First-principles data

transition-state theory on rev-vdW-DF2 with r2SCAN+rVV10's prefactor gives a single H adatom on monolayer MoTe2 (remark: the same calculation in r2SCAN+rVV10 missed its lab check on barriers; the program warned about an electronic state) a single-path hopping rate in the most favorable direction at 25 °C of 1.1e-06 s⁻¹, a single-path hopping rate in the most favorable direction at 100 °C of 0.0074 s⁻¹, a single-path hopping rate in the most favorable direction at 250 °C of 180 s⁻¹ and a single-path hopping rate in the most favorable direction at 400 °C of 49000 s⁻¹.

transition-state theory on PBEsol with r2SCAN+rVV10's prefactor gives a single Cu atom adsorbed on a pseudomorphic Ru bilayer on Pt(111) (remark: not checked against measurements; the added element's arrangement is assumed; only a scale, as the barrier is under 3 kT) a single-path hopping rate in the most favorable direction at 400 °C of 2.2e+11 s⁻¹.

transition-state theory on PBEsol gives a single Mg adatom on Zr(0001) (remark: the same calculation in r2SCAN+rVV10 missed its lab check on barriers; only a scale, as the barrier is under 3 kT) a single-path hopping rate in the most favorable direction at 25 °C of 2.3e+11 s⁻¹, a single-path hopping rate in the most favorable direction at 100 °C of 3.8e+11 s⁻¹, a single-path hopping rate in the most favorable direction at 250 °C of 6.7e+11 s⁻¹ and a single-path hopping rate in the most favorable direction at 400 °C of 9.2e+11 s⁻¹.

transition-state theory on RPBE with r2SCAN+rVV10's prefactor predicts that a single cobalt adatom on Mo(110) whose surface layer is a quarter Pd (remark: not checked against measurements; functionals disagree on its spin; the added element's arrangement is assumed) has a single-path hopping rate in the most favorable direction at 25 °C of 0.056 s⁻¹, a single-path hopping rate in the most favorable direction at 100 °C of 32 s⁻¹, a single-path hopping rate in the most favorable direction at 250 °C of 45000 s⁻¹ and a single-path hopping rate in the most favorable direction at 400 °C of 2.5e+06 s⁻¹.

transition-state theory on r2SCAN+rVV10 predicts that an O adatom on Cu(110) (remark: this method missed its lab check on barriers) has a single-path hopping rate in the most favorable direction at 25 °C of 8.3e+09 s⁻¹, a single-path hopping rate in the most favorable direction at 100 °C of 2.6e+10 s⁻¹ and a single-path hopping rate in the most favorable direction at 250 °C of 9.3e+10 s⁻¹.

transition-state theory on rev-vdW-DF2 predicts that a single Ni atom adsorbed on monolayer hexagonal BN (remark: the same calculation in r2SCAN+rVV10 missed its lab check on barriers; the prefactor is assumed, and may be tenfold off) has a single-path hopping rate in the most favorable direction at 25 °C of 760000 s⁻¹, a single-path hopping rate in the most favorable direction at 100 °C of 2.3e+07 s⁻¹, a single-path hopping rate in the most favorable direction at 250 °C of 1.3e+09 s⁻¹ and a single-path hopping rate in the most favorable direction at 400 °C of 1.2e+10 s⁻¹.

transition-state theory on rev-vdW-DF2 with r2SCAN+rVV10's prefactor gives an isolated Ru adatom on monolayer WSe2 under 3% biaxial tensile strain (remark: the same calculation in r2SCAN+rVV10 missed its lab check on barriers) a single-path hopping rate in the most favorable direction at 25 °C of 5.9e-06 s⁻¹, a single-path hopping rate in the most favorable direction at 100 °C of 0.026 s⁻¹, a single-path hopping rate in the most favorable direction at 250 °C of 360 s⁻¹ and a single-path hopping rate in the most favorable direction at 400 °C of 71000 s⁻¹.

transition-state theory on r2SCAN+rVV10 predicts that a single Pd adatom on monolayer 1T-SnS2 (remark: this method missed its lab check on barriers) has a single-path hopping rate in the most favorable direction at 25 °C of 0.00092 s⁻¹, a single-path hopping rate in the most favorable direction at 100 °C of 1.5 s⁻¹, a single-path hopping rate in the most favorable direction at 250 °C of 6700 s⁻¹ and a single-path hopping rate in the most favorable direction at 400 °C of 720000 s⁻¹.

transition-state theory on r2SCAN+rVV10 predicts that a lone Ge ad-atom directly on GaAs(110), with no layer in between (remark: this method missed its lab check on barriers) has a single-path hopping rate in the most favorable direction at 25 °C of 11000 s⁻¹, a single-path hopping rate in the most favorable direction at 100 °C of 500000 s⁻¹, a single-path hopping rate in the most favorable direction at 250 °C of 3.9e+07 s⁻¹ and a single-path hopping rate in the most favorable direction at 400 °C of 4.3e+08 s⁻¹.

transition-state theory on PBEsol predicts that a Mn adatom on Ru(10-10) (remark: the same calculation in r2SCAN+rVV10 missed its lab check on barriers) has a single-path hopping rate in the most favorable direction at 25 °C of 1.4e+10 s⁻¹, a single-path hopping rate in the most favorable direction at 100 °C of 4.3e+10 s⁻¹ and a single-path hopping rate in the most favorable direction at 250 °C of 1.5e+11 s⁻¹.

transition-state theory on PBEsol with r2SCAN+rVV10's prefactor predicts that an isolated Co adatom on strained Ag(111) (in-plane εxx = εyy = −1.5%) (remark: not checked against measurements; only a scale, as the barrier is under 3 kT) has a single-path hopping rate in the most favorable direction at 25 °C of 1.5e+11 s⁻¹, a single-path hopping rate in the most favorable direction at 100 °C of 2.6e+11 s⁻¹, a single-path hopping rate in the most favorable direction at 250 °C of 4.7e+11 s⁻¹ and a single-path hopping rate in the most favorable direction at 400 °C of 6.6e+11 s⁻¹.

transition-state theory on PBEsol with r2SCAN+rVV10's prefactor predicts that a Cl adatom on Au(100) (remark: the same calculation in r2SCAN+rVV10 missed its lab check on barriers; only a scale, as the barrier is under 3 kT) has a single-path hopping rate in the most favorable direction at 400 °C of 2.3e+11 s⁻¹.

transition-state theory on rev-vdW-DF2 gives an individual Re adatom on monolayer graphene (remark: the same calculation in r2SCAN+rVV10 missed its lab check on barriers; the search for paths was incomplete; functionals disagree on its spin; the prefactor is assumed, and may be tenfold off; only a scale, as the barrier is under 3 kT) a single-path hopping rate in the most favorable direction at 25 °C of 6e+12 s⁻¹, a single-path hopping rate in the most favorable direction at 100 °C of 7.5e+12 s⁻¹, a single-path hopping rate in the most favorable direction at 250 °C of 1.1e+13 s⁻¹ and a single-path hopping rate in the most favorable direction at 400 °C of 1.4e+13 s⁻¹.

transition-state theory on rev-vdW-DF2 with r2SCAN+rVV10's prefactor gives a lone Pd ad-atom directly on AlN(10-10), with no layer in between (remark: the same calculation in r2SCAN+rVV10 missed its lab check on barriers) a single-path hopping rate in the most favorable direction at 25 °C of 17000 s⁻¹, a single-path hopping rate in the most favorable direction at 100 °C of 720000 s⁻¹, a single-path hopping rate in the most favorable direction at 250 °C of 5.2e+07 s⁻¹ and a single-path hopping rate in the most favorable direction at 400 °C of 5.6e+08 s⁻¹.

transition-state theory on RPBE with PBEsol's prefactor predicts that a single C adatom on Rh(110) (remark: the same calculation in r2SCAN+rVV10 missed its lab check on barriers) has a single-path hopping rate in the most favorable direction at 25 °C of 0.094 s⁻¹, a single-path hopping rate in the most favorable direction at 100 °C of 67 s⁻¹, a single-path hopping rate in the most favorable direction at 250 °C of 120000 s⁻¹ and a single-path hopping rate in the most favorable direction at 400 °C of 8.2e+06 s⁻¹.

transition-state theory on r2SCAN+rVV10 gives a Pt adatom on Ta(100) (remark: this method missed its lab check on barriers) a single-path hopping rate in the most favorable direction at 25 °C of 5e-13 s⁻¹, a single-path hopping rate in the most favorable direction at 100 °C of 4.4e-08 s⁻¹, a single-path hopping rate in the most favorable direction at 250 °C of 0.019 s⁻¹ and a single-path hopping rate in the most favorable direction at 400 °C of 25 s⁻¹.